Simulation summary

compound & space group & system & method & result \\
\hline
Cd1 N4 Ni1 Sn2 & P222$_{1}$, no. 17 & SL with (m, n) = (2, 2) & PBEsol+DMFT & highest long-lived on-site d-electron moment in the paramagnetic (PM) phase 1.897 μ_B; largest instantaneous d-shell magnetic moment 1.939 μ_B \\
Ir3 Ta1 & P6$_{3}$/mmc, no. 194 & - & DFT-HSE06 & electronic density of states near the Fermi level (within about 0.4 eV) 0.259 states/eV per atom \\
ordered Ba$_{0.5}$Sr$_{0.5}$InSnH & Pm, no. 6 & SL with (m, n) = (1, 1) & DFT-HSE06 & volumetric mass density 5.576 g/cc; average nearest-neighbor distance ⟨d$_{NN}$⟩ 2.353 angstrom; cell parameter a 5.359 angstrom; b 4.725 angstrom; c-axis length 8.162 angstrom; lattice parameter β (conventional cell) 90.17 deg \\
LiCuAl2Se4 & I-4 & - & PET-OMat-S (machine-learned potential) & bulk modulus B$_{0}$ 50 GPa \\